Relaxed structures from a DFT study of a Ge dangling bond (backed by two Si and one Ge) near the interface of SiO2 on relaxed Si0.75Ge0.25(001)

They can include metastable forms and reference structures, such as a clean host or a free molecule. Learned potentials proposed many of the starting structures, and made any amorphous part.

A reaction's end (Ge24H5O72Si112, charge +1), relaxed in r2SCAN:
213
Lattice="10.9898 0 0 0 10.9898 0 0.0872 0.6446 30.3031" pbc="T T T"
H 2.738 8.353 0.043
O 10.652 5.243 0.148
O 10.914 0.379 0.304
O 5.286 9.135 0.431
O 3.508 10.962 0.382
Ge 6.606 1.216 0.538
Ge 1.732 7.327 0.546
Si 4.69 4.709 0.701
Si 6.566 6.271 0.716
Si 0.953 1.544 0.83
Si 9.863 10.2 0.779
Si 9.506 4.369 0.895
Si 5.769 8.237 1.72
Si 2.736 0.41 1.796
Si 5.595 2.913 1.934
Si 2.875 5.702 1.885
Si 0.111 8.505 1.919
Si 8.201 0.214 2.045
Si 10.82 2.97 2.194
Si 8.204 5.672 2.255
Si 4.21 7.105 3.23
Si 1.538 9.832 3.231
Si 4.148 1.617 3.262
Si 1.444 4.34 3.262
Si 9.687 7.157 3.314
Si 6.941 9.673 3.268
Si 9.523 1.552 3.482
Si 6.928 4.164 3.463
Ge 5.502 0.121 4.597
Si 2.858 8.461 4.633
Ge 0.066 0.143 4.662
Si 2.8 2.974 4.653
Ge 0.052 5.703 4.662
Ge 5.503 5.653 4.676
Si 8.337 8.459 4.717
Si 8.273 2.913 4.88
Ge 6.868 1.493 6.128
Ge 1.437 1.586 6.06
Si 4.129 4.302 6.092
Si 9.682 4.324 6.115
Ge 6.945 7.049 6.069
Ge 1.458 7.102 6.057
Si 4.16 9.79 6.068
Si 9.68 9.793 6.109
Si 2.809 0.172 7.437
Si 5.541 8.444 7.43
Si 0.053 2.949 7.456
Si 5.497 2.929 7.46
Si 2.792 5.684 7.451
Si 8.308 5.672 7.469
Si 0.05 8.437 7.469
Si 8.313 11.147 7.476
Si 4.139 1.561 8.81
Si 9.664 1.575 8.804
Si 1.434 4.298 8.801
Si 6.93 4.276 8.795
Si 4.162 7.076 8.781
Si 9.647 7.068 8.814
Si 1.445 9.794 8.81
Si 6.93 9.78 8.8
Si 2.806 2.947 10.161
Si 8.315 2.938 10.17
Ge 11.003 5.642 10.171
Ge 5.524 5.668 10.151
Si 2.82 8.433 10.174
Si 8.283 8.442 10.169
Ge 0.05 11.17 10.192
Ge 5.542 11.167 10.177
Si 4.157 4.285 11.544
Si 9.632 9.785 11.549
Ge 1.455 1.608 11.606
Ge 6.95 1.588 11.598
Si 9.64 4.274 11.589
Ge 1.435 7.029 11.559
Ge 6.911 7.072 11.577
Si 4.175 9.784 11.565
Si 5.562 3.021 12.941
Si 2.771 5.578 12.934
Si 8.284 5.663 12.926
Si 10.98 8.395 12.878
Si 2.882 11.193 12.931
Si 0.037 2.967 12.993
Si 5.493 8.425 12.973
Si 8.32 11.152 12.96
Si 1.381 9.817 14.113
Si 4.26 1.623 14.285
Si 9.642 1.599 14.313
Si 6.881 4.42 14.346
Si 4.081 6.985 14.258
Si 9.653 6.996 14.273
Si 6.966 9.736 14.294
Si 1.433 4.272 14.408
Si 2.54 8.308 15.474
Si 8.309 3.054 15.618
Ge 11.031 11.123 15.611
Ge 5.767 11.271 15.644
Si 2.821 2.847 15.732
Si 8.332 8.371 15.652
Ge 0.069 5.741 15.787
Ge 5.466 5.806 15.791
H 3.897 9.01 15.944
Si 1.921 0.878 16.829
Si 10.098 9.344 16.862
Ge 3.851 10.414 16.862
Si 7.159 1.651 17.042
Si 0.843 7.699 17.017
Si 4.193 4.241 17.084
Si 6.884 7.251 17.146
Ge 9.771 4.155 17.168
H 10.785 3.087 17.601
O 8.391 1.008 17.934
O 7.532 6.118 18.106
O 3.273 5.111 18.176
O 6.305 8.398 18.182
H 3.886 9.65 18.173
Si 5.438 2.61 18.283
O 9.725 9.783 18.408
O 1.803 0.693 18.492
O 4.319 1.416 18.599
O 1.081 7.58 18.651
Si 8.716 5.388 18.926
Si 8.838 10.956 19.091
O 2.304 2.972 19.332
O 0.867 5.09 19.313
Si 2.894 1.496 19.399
Si 2.377 4.551 19.411
O 9.735 6.535 19.482
O 5.935 3.099 19.743
Si 0.348 6.574 19.7
Si 6.456 9.068 19.659
O 7.459 10.329 19.659
O 9.712 0.72 20.233
O 8.024 4.639 20.187
O 4.997 9.59 20.168
Si 6.574 4.181 20.752
O 2.975 4.92 20.85
O 5.538 5.416 20.845
O 7 8.004 20.763
O 3.142 1.058 20.913
O 3.789 7.387 20.868
O 0.759 6.896 21.214
Si 4.11 5.901 21.416
Si 4.189 8.864 21.387
Si 10.266 11.31 21.712
O 2.866 9.66 21.831
O 0.865 0.506 21.944
O 9.966 9.732 21.858
Si 2.444 11.206 22.11
O 6.764 3.447 22.161
Si 6.744 8.038 22.375
O 5.266 8.689 22.605
O 9.456 1.14 22.836
Si 0.428 6.635 22.775
O 6.871 6.543 22.945
O 4.038 5.867 23.019
O 10.923 5.139 23.143
O 10.101 7.484 23.118
O 7.835 8.94 23.134
Si 9.446 8.935 23.157
O 3.001 0.609 23.566
Si 6.35 3.099 23.683
O 1.742 6.992 23.654
O 4.999 2.237 23.756
Si 9.067 1.835 24.246
O 7.505 2.177 24.298
Si 3.099 6.332 24.261
O 9.933 3.165 24.408
Si 7.046 5.877 24.415
O 6.192 4.501 24.483
Si 10.042 4.756 24.457
O 9.927 9.571 24.523
Si 3.937 1.394 24.633
O 8.597 5.475 24.557
O 2.787 5.032 25.145
O 3.896 7.412 25.157
O 3.012 2.442 25.432
O 9.35 0.896 25.518
O 6.498 6.955 25.502
O 4.653 11.422 25.731
O 10.842 5.188 25.785
Si 10.072 10.486 25.809
O 0.67 10.684 26.026
Si 3.154 3.86 26.18
Si 5.131 7.523 26.21
O 5.229 9.061 26.703
O 4.609 4.043 26.858
Si 4.494 10.468 27.048
O 9.414 9.778 27.108
O 2.911 10.254 27.308
O 2.159 3.892 27.424
Si 10.58 5.132 27.37
Si 1.436 10.861 27.438
O 4.866 6.588 27.503
O 9.084 5.659 27.71
O 1.372 1.425 27.816
O 10.714 3.611 27.959
Si 5.144 5.064 27.99
O 0.673 6.149 28.038
O 6.714 4.706 28.114
Si 1.181 2.949 28.269
O 5.069 11.104 28.441
O 0.621 10.001 28.542
Si 10.053 9.515 28.568
Si 7.951 5.438 28.837
O 10.085 7.974 29.005
O 4.439 4.904 29.442
Si 0.319 6.969 29.394
O 7.374 6.818 29.508
H 7.412 2.397 29.616
O 9.234 10.331 29.694
O 1.55 3.04 29.833
O 8.567 4.49 30.018
Si 5.069 11.233 30.08

A reaction's end (Ge24H5O72Si112, charge +1), relaxed in r2SCAN:
213
Lattice="10.9898 0 0 0 10.9898 0 0.0872 0.6446 30.3031" pbc="T T T"
H 2.737 8.352 0.044
O 10.647 5.248 0.147
O 10.913 0.377 0.303
O 5.284 9.132 0.433
O 3.508 10.961 0.382
Ge 6.606 1.214 0.541
Ge 1.731 7.325 0.544
Si 4.69 4.708 0.698
Si 6.567 6.268 0.714
Si 0.952 1.542 0.828
Si 9.862 10.198 0.777
Si 9.506 4.368 0.893
Si 5.769 8.233 1.72
Si 2.734 0.408 1.795
Si 5.592 2.911 1.934
Si 2.874 5.7 1.883
Si 0.109 8.502 1.918
Si 8.201 0.21 2.045
Si 10.82 2.969 2.192
Si 8.202 5.668 2.255
Si 4.208 7.103 3.23
Si 1.535 9.83 3.229
Si 4.146 1.614 3.262
Si 1.444 4.338 3.261
Si 9.685 7.154 3.314
Si 6.94 9.67 3.268
Si 9.522 1.551 3.481
Si 6.925 4.161 3.463
Ge 5.5 0.117 4.596
Si 2.855 8.458 4.632
Ge 0.063 0.141 4.661
Si 2.797 2.971 4.653
Ge 5.5 5.65 4.676
Ge 0.049 5.7 4.661
Si 8.334 8.455 4.717
Si 8.27 2.91 4.879
Ge 6.864 1.49 6.126
Ge 1.434 1.584 6.061
Si 4.126 4.298 6.093
Si 9.679 4.321 6.114
Ge 6.942 7.046 6.069
Ge 1.456 7.098 6.056
Si 4.156 9.786 6.067
Si 9.677 9.79 6.107
Si 2.808 0.172 7.437
Si 5.532 8.436 7.43
Si 0.048 2.946 7.458
Si 5.494 2.925 7.46
Si 2.787 5.678 7.452
Si 8.305 5.669 7.47
Si 0.047 8.433 7.467
Si 8.307 11.142 7.474
Si 4.136 1.563 8.814
Si 9.658 1.571 8.802
Si 1.429 4.293 8.805
Si 6.926 4.273 8.795
Si 4.155 7.066 8.786
Si 9.647 7.064 8.814
Si 1.446 9.789 8.806
Si 6.92 9.776 8.795
Si 2.801 2.947 10.172
Si 8.31 2.936 10.169
Ge 11.003 5.64 10.177
Ge 5.515 5.654 10.159
Si 2.813 8.425 10.175
Si 8.272 8.436 10.159
Ge 0.05 11.166 10.181
Ge 5.535 11.163 10.175
Si 9.63 9.775 11.525
Ge 1.448 1.6 11.605
Ge 6.942 1.586 11.595
Si 4.144 4.283 11.57
Si 9.638 4.269 11.59
Ge 1.432 7.026 11.572
Ge 6.905 7.064 11.571
Si 4.167 9.78 11.563
Si 8.27 5.651 12.922
Si 10.954 8.386 12.871
Si 2.84 11.154 12.932
Si 8.346 11.163 12.931
Si 0.042 2.967 12.994
Si 5.546 2.995 12.959
Si 2.783 5.604 12.97
Si 5.491 8.421 12.963
Si 1.351 9.772 14.124
Si 7.006 9.72 14.241
Si 4.197 1.596 14.29
Si 9.655 1.594 14.315
Si 6.869 4.41 14.347
Si 4.097 7.022 14.3
Si 9.637 6.98 14.272
Si 1.434 4.273 14.417
Ge 5.875 0.36 15.527
Si 2.575 8.334 15.515
Si 8.311 3.052 15.607
Ge 0.05 11.127 15.624
Si 8.331 8.37 15.651
Si 2.818 2.848 15.755
Ge 11.032 5.715 15.79
Ge 5.477 5.805 15.797
H 5.049 10.264 16.524
Si 1.929 0.892 16.861
Si 10.099 9.339 16.858
Ge 3.442 10.017 16.855
Si 0.826 7.675 16.976
Si 7.18 1.66 17.061
Si 4.208 4.243 17.094
Ge 9.755 4.145 17.183
Si 6.88 7.26 17.151
H 10.758 3.071 17.621
O 8.414 1.002 17.927
O 7.534 6.138 18.121
O 3.296 5.117 18.185
O 6.293 8.413 18.178
Si 5.44 2.6 18.296
H 3.704 9.637 18.304
O 9.726 9.768 18.409
O 1.786 0.73 18.524
O 4.333 1.421 18.624
O 1.079 7.58 18.617
Si 8.716 5.402 18.935
Si 8.851 10.949 19.09
O 0.877 5.096 19.3
Si 2.911 1.505 19.415
O 2.333 2.987 19.353
Si 2.388 4.564 19.417
O 9.745 6.543 19.475
O 5.982 3.101 19.733
Si 0.359 6.585 19.681
Si 6.454 9.08 19.656
O 7.463 10.338 19.651
O 9.724 0.719 20.227
O 8.036 4.663 20.208
O 5.002 9.609 20.174
Si 6.587 4.186 20.758
O 5.537 5.41 20.841
O 6.999 8.014 20.758
O 3.152 1.067 20.931
O 2.967 4.947 20.86
O 3.808 7.399 20.873
O 0.769 6.908 21.197
Si 4.119 5.911 21.421
Si 4.198 8.877 21.393
Si 10.274 11.314 21.71
O 2.87 9.665 21.837
O 9.972 9.736 21.852
O 0.87 0.511 21.953
Si 2.45 11.211 22.119
O 6.77 3.448 22.165
Si 6.75 8.046 22.373
O 5.276 8.705 22.61
O 9.456 1.144 22.827
Si 0.442 6.643 22.759
O 6.87 6.548 22.938
O 4.054 5.873 23.025
O 10.936 5.148 23.133
O 10.117 7.492 23.11
O 7.846 8.94 23.131
Si 9.456 8.939 23.153
O 3.004 0.608 23.578
O 1.756 7 23.639
Si 6.356 3.1 23.687
O 5.002 2.244 23.761
Si 9.072 1.84 24.238
O 7.507 2.171 24.299
Si 3.106 6.339 24.259
O 9.929 3.178 24.386
Si 10.049 4.768 24.444
Si 7.054 5.885 24.409
O 6.208 4.503 24.485
O 8.608 5.495 24.544
O 9.935 9.578 24.518
Si 3.94 1.4 24.638
O 2.786 5.04 25.144
O 3.9 7.418 25.16
O 3.012 2.45 25.431
O 9.373 0.909 25.511
O 6.504 6.962 25.496
O 4.658 11.432 25.738
O 10.846 5.187 25.778
Si 10.084 10.492 25.803
O 0.682 10.681 26.024
Si 3.155 3.867 26.178
Si 5.139 7.528 26.208
O 5.238 9.066 26.701
O 4.612 4.051 26.852
O 9.42 9.789 27.103
Si 4.5 10.471 27.05
O 2.919 10.252 27.312
O 2.164 3.896 27.426
Si 10.582 5.13 27.364
Si 1.444 10.861 27.438
O 4.877 6.593 27.502
O 9.086 5.655 27.706
O 1.381 1.426 27.812
O 10.718 3.607 27.951
Si 5.148 5.068 27.987
O 0.674 6.145 28.036
O 6.716 4.703 28.114
Si 1.185 2.949 28.266
O 5.076 11.104 28.445
O 0.625 10.004 28.541
Si 10.057 9.518 28.562
Si 7.955 5.434 28.835
O 10.088 7.975 28.993
O 4.441 4.907 29.438
Si 0.318 6.968 29.389
O 7.378 6.814 29.507
H 7.411 2.395 29.617
O 9.235 10.329 29.691
O 1.549 3.038 29.831
O 8.57 4.485 30.015
Si 5.07 11.231 30.082

A reaction's end (Ge24H5O72Si112, charge +1), relaxed in r2SCAN:
213
Lattice="10.9898 0 0 0 10.9898 0 0.0872 0.6446 30.3031" pbc="T T T"
H 2.737 8.355 0.043
O 10.656 5.241 0.149
O 10.912 0.371 0.307
O 5.291 9.133 0.426
O 3.512 10.96 0.383
Ge 6.607 1.215 0.537
Ge 1.732 7.328 0.547
Si 4.692 4.711 0.699
Si 6.568 6.271 0.715
Si 0.953 1.537 0.825
Si 9.862 10.195 0.788
Si 9.508 4.369 0.894
Si 5.772 8.239 1.718
Si 2.738 0.409 1.795
Si 5.596 2.914 1.933
Si 2.877 5.705 1.886
Si 0.113 8.504 1.926
Si 8.201 0.216 2.048
Si 10.825 2.969 2.19
Si 8.206 5.673 2.254
Si 4.212 7.11 3.23
Si 1.54 9.835 3.235
Si 4.148 1.618 3.263
Si 1.446 4.342 3.261
Si 9.688 7.157 3.319
Si 6.941 9.675 3.27
Si 9.525 1.556 3.481
Si 6.929 4.167 3.464
Ge 5.503 0.123 4.599
Si 2.862 8.465 4.637
Ge 0.066 0.147 4.664
Si 2.801 2.978 4.654
Ge 0.054 5.704 4.664
Ge 5.505 5.657 4.676
Si 8.337 8.462 4.719
Si 8.276 2.916 4.881
Ge 6.869 1.496 6.129
Ge 1.437 1.593 6.062
Si 4.13 4.307 6.094
Si 9.683 4.327 6.119
Ge 1.46 7.105 6.059
Ge 6.946 7.054 6.072
Si 4.163 9.793 6.074
Si 9.681 9.798 6.111
Si 2.811 0.182 7.437
Si 5.543 8.446 7.438
Si 8.313 0.161 7.48
Si 5.499 2.934 7.461
Si 0.054 2.956 7.463
Si 2.794 5.688 7.457
Si 8.31 5.678 7.473
Si 0.053 8.442 7.47
Si 4.139 1.572 8.814
Si 9.663 1.579 8.808
Si 1.435 4.306 8.81
Si 6.931 4.282 8.796
Si 4.163 7.078 8.791
Si 9.651 7.074 8.816
Si 1.451 9.802 8.808
Si 6.933 9.784 8.808
Si 8.314 2.946 10.172
Si 2.809 2.958 10.175
Ge 5.524 5.665 10.161
Ge 11.008 5.655 10.181
Si 2.822 8.445 10.178
Si 8.29 8.445 10.175
Ge 0.056 11.175 10.19
Ge 5.537 11.173 10.177
Si 9.648 9.787 11.549
Ge 1.456 1.612 11.609
Ge 6.941 1.597 11.595
Si 4.153 4.294 11.571
Si 9.641 4.282 11.592
Ge 1.438 7.05 11.569
Ge 6.913 7.073 11.577
Si 4.174 9.794 11.576
Si 8.281 5.664 12.931
Si 10.989 8.409 12.903
Si 2.863 11.19 12.948
Si 8.328 11.164 12.932
Si 0.046 2.978 12.993
Si 5.55 3.008 12.965
Si 2.788 5.625 12.954
Si 5.505 8.433 12.971
Si 1.404 9.8 14.162
Si 4.243 1.599 14.313
Si 9.633 1.609 14.291
Si 6.88 4.413 14.35
Si 4.088 7.04 14.293
Si 9.652 6.995 14.279
Si 6.99 9.749 14.262
Si 1.43 4.314 14.397
Si 8.293 3.033 15.618
Si 2.634 8.373 15.583
Si 8.335 8.383 15.643
Ge 10.985 11.121 15.604
Si 2.839 2.926 15.725
Ge 5.754 11.21 15.653
Ge 0.054 5.737 15.802
Ge 5.476 5.816 15.781
H 2.902 11.107 16.337
Ge 4.017 9.903 16.732
Si 1.744 1.102 16.831
Si 10.101 9.328 16.875
Si 7.149 1.613 17.034
Si 0.861 7.689 16.999
Si 4.221 4.272 17.108
Si 6.885 7.256 17.13
Ge 9.748 4.149 17.167
H 10.763 3.078 17.61
O 8.386 0.986 17.933
O 7.54 6.152 18.117
O 3.29 5.102 18.217
O 6.252 8.401 18.152
H 3.853 9.866 18.235
Si 5.461 2.619 18.277
O 1.828 0.691 18.43
O 9.722 9.766 18.42
O 4.328 1.46 18.587
O 1.092 7.581 18.641
Si 8.718 5.406 18.931
Si 8.825 10.937 19.094
O 2.267 2.95 19.34
O 0.87 5.09 19.316
Si 2.91 1.49 19.369
Si 2.369 4.53 19.43
O 9.748 6.548 19.472
Si 6.428 9.051 19.643
O 7.442 10.304 19.648
O 5.997 3.093 19.729
Si 0.36 6.582 19.692
O 9.692 0.706 20.238
O 8.034 4.676 20.206
O 4.973 9.568 20.162
O 6.972 7.972 20.732
Si 6.591 4.181 20.756
O 5.524 5.391 20.843
O 3.146 1.011 20.872
O 2.964 4.883 20.876
O 3.771 7.359 20.867
O 0.763 6.902 21.209
Si 4.1 5.875 21.422
Si 4.171 8.837 21.383
Si 10.268 11.307 21.713
O 2.853 9.638 21.835
O 0.869 0.511 21.923
O 9.981 9.728 21.867
Si 2.445 11.193 22.09
O 6.783 3.445 22.163
Si 6.734 8.012 22.348
O 5.258 8.661 22.592
O 9.467 1.136 22.842
Si 0.434 6.637 22.77
O 6.872 6.523 22.929
O 4.042 5.854 23.026
O 10.93 5.141 23.138
O 10.11 7.485 23.125
O 7.828 8.924 23.087
Si 9.436 8.927 23.153
O 3.008 0.613 23.54
O 1.749 6.993 23.647
O 5.013 2.227 23.747
Si 6.363 3.091 23.683
Si 9.079 1.835 24.251
O 7.514 2.169 24.302
Si 3.1 6.331 24.262
O 9.939 3.17 24.402
Si 7.049 5.872 24.406
O 6.201 4.491 24.485
Si 10.047 4.761 24.452
O 8.602 5.478 24.549
O 9.864 9.564 24.535
Si 3.94 1.391 24.617
O 2.784 5.037 25.152
O 3.898 7.414 25.153
O 3.017 2.445 25.411
O 9.374 0.906 25.528
O 6.499 6.957 25.485
O 4.644 11.416 25.721
O 10.844 5.193 25.781
Si 10.059 10.476 25.814
O 0.664 10.635 26.016
Si 3.156 3.855 26.175
Si 5.136 7.522 26.202
O 5.23 9.06 26.698
O 4.608 4.039 26.858
Si 4.491 10.466 27.042
O 9.4 9.785 27.121
O 2.909 10.25 27.306
O 2.157 3.875 27.416
Si 10.58 5.133 27.367
Si 1.428 10.844 27.427
O 4.874 6.585 27.493
O 9.084 5.659 27.707
O 1.345 1.414 27.781
O 10.71 3.609 27.952
Si 5.146 5.062 27.987
O 0.676 6.145 28.038
O 6.716 4.702 28.113
Si 1.171 2.935 28.254
O 5.066 11.103 28.436
O 0.617 9.997 28.543
Si 10.049 9.512 28.575
Si 7.953 5.436 28.835
O 10.084 7.968 29.004
O 4.441 4.91 29.439
Si 0.321 6.966 29.393
O 7.374 6.815 29.505
H 7.416 2.397 29.616
O 9.231 10.321 29.706
O 1.549 3.015 29.817
O 8.57 4.49 30.016
Si 5.071 11.232 30.075

A reaction's end (Ge24H5O72Si112, charge +1), relaxed in r2SCAN:
213
Lattice="10.9898 0 0 0 10.9898 0 0.0872 0.6446 30.3031" pbc="T T T"
H 2.738 8.353 0.044
O 10.647 5.249 0.148
O 10.913 0.378 0.303
O 5.285 9.132 0.43
O 3.508 10.96 0.382
Ge 6.606 1.214 0.539
Ge 1.73 7.326 0.544
Si 4.689 4.708 0.699
Si 6.567 6.268 0.714
Si 0.953 1.542 0.829
Si 9.862 10.198 0.775
Si 9.506 4.369 0.894
Si 5.769 8.235 1.719
Si 2.735 0.408 1.795
Si 5.593 2.912 1.934
Si 2.874 5.702 1.884
Si 0.109 8.504 1.918
Si 8.202 0.212 2.043
Si 10.821 2.97 2.193
Si 8.203 5.67 2.256
Si 4.209 7.105 3.23
Si 1.536 9.832 3.231
Si 4.146 1.616 3.263
Si 1.444 4.341 3.262
Si 9.686 7.156 3.315
Si 6.94 9.672 3.267
Si 9.522 1.552 3.481
Si 6.926 4.163 3.464
Ge 5.501 0.119 4.597
Si 2.858 8.461 4.633
Ge 0.064 0.143 4.662
Si 2.798 2.975 4.654
Ge 0.051 5.703 4.662
Ge 5.501 5.653 4.677
Si 8.335 8.459 4.718
Si 8.272 2.912 4.88
Ge 6.865 1.493 6.128
Ge 1.435 1.588 6.061
Si 4.127 4.303 6.094
Si 9.681 4.324 6.116
Ge 6.943 7.05 6.071
Ge 1.457 7.102 6.057
Si 4.159 9.789 6.07
Si 9.678 9.794 6.109
Si 2.809 0.176 7.438
Si 5.537 8.44 7.435
Si 5.495 2.929 7.461
Si 0.051 2.95 7.46
Si 2.79 5.684 7.454
Si 8.307 5.673 7.471
Si 0.049 8.438 7.468
Si 8.309 11.146 7.477
Si 4.136 1.567 8.814
Si 9.659 1.575 8.804
Si 1.432 4.3 8.806
Si 6.927 4.276 8.796
Si 4.158 7.072 8.791
Si 9.649 7.069 8.815
Si 1.446 9.796 8.808
Si 6.927 9.779 8.803
Si 8.312 2.941 10.17
Si 2.804 2.954 10.171
Ge 11.004 5.646 10.177
Ge 5.52 5.659 10.161
Si 2.816 8.437 10.178
Si 8.283 8.44 10.17
Ge 0.048 11.17 10.187
Ge 5.535 11.167 10.178
Si 9.636 9.782 11.548
Ge 1.443 1.613 11.602
Ge 6.948 1.586 11.595
Si 4.147 4.286 11.572
Si 9.637 4.277 11.589
Ge 1.437 7.033 11.569
Ge 6.907 7.07 11.574
Si 4.17 9.787 11.573
Si 8.273 5.659 12.925
Si 10.97 8.384 12.886
Si 2.846 11.182 12.93
Si 8.329 11.159 12.948
Si 0.037 2.977 12.993
Si 5.562 3.004 12.954
Si 2.784 5.613 12.965
Si 5.499 8.426 12.97
Si 1.371 9.796 14.14
Si 4.22 1.607 14.3
Si 9.642 1.604 14.307
Si 4.095 7.03 14.299
Si 9.637 6.988 14.28
Si 6.981 9.733 14.272
Si 1.428 4.293 14.407
Si 6.874 4.414 14.353
Si 8.298 3.041 15.614
Si 2.613 8.353 15.556
Ge 11.025 11.145 15.616
Ge 5.767 11.225 15.65
Si 2.813 2.88 15.735
Si 8.327 8.378 15.654
Ge 0.046 5.726 15.791
Ge 5.474 5.81 15.798
Ge 3.658 10.292 16.346
Si 1.918 0.926 16.816
Si 10.099 9.352 16.853
Si 7.151 1.64 17.043
Si 0.828 7.69 16.975
Si 4.205 4.245 17.09
Ge 9.748 4.149 17.175
Si 6.873 7.267 17.154
H 10.756 3.08 17.619
O 8.387 0.986 17.919
O 7.526 6.147 18.127
O 3.285 5.099 18.19
O 6.273 8.414 18.183
Si 5.443 2.601 18.289
O 9.736 9.777 18.406
O 1.838 0.676 18.464
O 4.339 1.419 18.615
O 1.065 7.574 18.616
H 2.76 9.239 18.604
H 3.494 9.35 18.69
Si 8.709 5.401 18.932
Si 8.848 10.949 19.086
O 2.299 2.956 19.341
O 0.871 5.085 19.305
Si 2.912 1.484 19.39
Si 2.377 4.537 19.416
O 9.74 6.538 19.479
O 5.979 3.098 19.731
Si 0.354 6.573 19.683
Si 6.46 9.072 19.664
O 7.475 10.322 19.663
O 9.723 0.725 20.22
O 8.034 4.658 20.205
O 5.015 9.607 20.192
Si 6.585 4.183 20.755
O 5.535 5.406 20.837
O 7.002 7.998 20.761
O 3.142 1.039 20.906
O 2.97 4.92 20.855
O 3.805 7.388 20.872
O 0.771 6.9 21.195
Si 4.113 5.896 21.415
Si 4.202 8.864 21.401
Si 10.269 11.312 21.703
O 2.874 9.652 21.845
O 9.958 9.735 21.844
O 0.868 0.497 21.944
Si 2.448 11.201 22.11
O 6.767 3.447 22.164
Si 6.753 8.03 22.375
O 5.278 8.683 22.617
O 9.459 1.143 22.824
Si 0.444 6.639 22.759
O 6.874 6.532 22.939
O 4.05 5.858 23.019
O 10.937 5.146 23.136
O 10.122 7.492 23.108
O 7.845 8.927 23.135
Si 9.455 8.937 23.149
O 3.003 0.613 23.564
O 1.759 6.995 23.637
Si 6.356 3.096 23.686
O 5.001 2.242 23.76
Si 9.072 1.837 24.235
O 7.507 2.164 24.294
Si 3.108 6.331 24.255
O 9.928 3.175 24.386
Si 10.051 4.764 24.448
Si 7.057 5.878 24.413
O 6.212 4.496 24.492
O 9.938 9.581 24.51
Si 3.937 1.397 24.633
O 8.612 5.493 24.551
O 2.786 5.035 25.144
O 3.904 7.41 25.153
O 3.01 2.445 25.43
O 9.372 0.906 25.51
O 6.506 6.958 25.497
O 4.652 11.425 25.731
O 10.849 5.181 25.781
Si 10.084 10.49 25.8
O 0.682 10.681 26.022
Si 3.155 3.862 26.178
Si 5.139 7.524 26.205
O 5.236 9.062 26.698
O 4.611 4.046 26.854
Si 4.498 10.468 27.047
O 9.421 9.785 27.098
O 2.917 10.248 27.31
O 2.162 3.893 27.425
Si 10.582 5.127 27.367
Si 1.443 10.859 27.436
O 4.874 6.59 27.499
O 9.086 5.653 27.707
O 1.381 1.424 27.813
O 10.717 3.605 27.956
Si 5.146 5.065 27.987
O 0.674 6.144 28.037
O 6.715 4.703 28.113
Si 1.185 2.947 28.267
O 5.074 11.103 28.441
O 0.623 10.002 28.539
Si 10.056 9.517 28.56
Si 7.954 5.434 28.835
O 10.086 7.975 28.993
O 4.441 4.907 29.439
Si 0.318 6.969 29.39
O 7.377 6.814 29.507
H 7.413 2.393 29.617
O 9.235 10.33 29.688
O 1.551 3.037 29.832
O 8.569 4.486 30.016
Si 5.069 11.231 30.079
